First-principles data

Compound & Symmetry & Case & Functional & Computed band gap [eV] \\
\hline
(10$\bar{1}$0)-oriented La$_3$Pt$_2$NiIn$_3$ surface & #189 & 6.6 Å slab & DFT-HSE06 & 0.0 \\